Computed values

Q: What does r2SCAN+D3(BJ) give for C10H6S2 in P-1?
A: The d_max from H to its first coordination shell is 1.083 Å.

Q: What does HSE06+D3 give for C6H4BBrO2 in C2/c (-0.75% biaxial strain in the (001) plane)?
A: The d_max from H to its first coordination shell is 1.082 Å.

Task: estimate the r2SCAN+D3(BJ) result for C14H4S12 in P-1 (biaxially strained by -1.2% in the (010) plane).
Answer: d_max from H to its first coordination shell 1.083 Å and ε_⊥ (normal to the (010) plane) 1.065 %

Q: What does rVV10 give for C24H16 in P2_1 (under an applied pressure of 4 GPa)?
A: The d_max from H to its first coordination shell is 1.090 Å and the volume change is -14.46 %.

Task: estimate the HSE06+D3 result for C6H3Cl3 in C2/c (at 4 GPa).
Answer: d_max from H to its first coordination shell 1.079 Å and volume change -20.82 %

Task: estimate the r2SCAN+D3(BJ) result for C12H12N2Te2 in P-1.
Answer: d_max from H to its first coordination shell 1.094 Å

Task: estimate the r2SCAN+D3(BJ) result for C8H6N2O2Te4 in P-1 (under an applied pressure of 4 GPa).
Answer: d_max from H to its first coordination shell 1.091 Å and volume change -17.84 %

Q: What does HSE06+D3 give for C5H11NO5 in Cc (under an applied pressure of 4 GPa)?
A: The d_max from H to its first coordination shell is 1.088 Å and the volume change is -11.89 %.

Task: estimate the r2SCAN+D3(BJ) result for C28H18N2O2 in P2_1/c (under an applied pressure of 6 GPa).
Answer: d_max from H to its first coordination shell 1.080 Å and volume change -18.38 %

Q: What does HSE06+D3 give for C8H10 in P2_1/c (under an applied pressure of 3 GPa)?
A: The d_max from H to its first coordination shell is 1.091 Å and the volume change is -16.23 %.

Q: What does HSE06+D3 give for C8H6Te2 in P2_1/c (under an applied pressure of 1.5 GPa)?
A: The d_max from H to its first coordination shell is 1.086 Å and the volume change is -11.73 %.

Q: What does HSE06+D3 give for C6H8N10O10 in P-1 (biaxially strained by +1% in the (001) plane)?
A: The d_max from H to its first coordination shell is 1.029 Å and the ε_⊥ (normal to the (001) plane) is -1.458 %.

Q: What does HSE06+D3 give for C6H16O14 in P-1 (at 0.5 GPa)?
A: The d_max from H to its first coordination shell is 1.003 Å and the volume change is -1.461 %.

Q: What does HSE06 give for Sr2SnH8 in C2/m (-1% biaxial strain in the (001) plane)?
A: The d_max from H to its first coordination shell is 2.423 Å and the ε_⊥ (normal to the (001) plane) is 0.510 %.

Task: estimate the r2SCAN+D3(BJ) result for C4H6N4O3S2 in P-1 (biaxially strained by -1% in the (100) plane).
Answer: d_max from H to its first coordination shell 1.093 Å

Task: estimate the rVV10 result for C16H22N2O4S in P1 (under an applied pressure of 4 GPa).
Answer: d_max from H to its first coordination shell 1.098 Å and volume change -15.65 %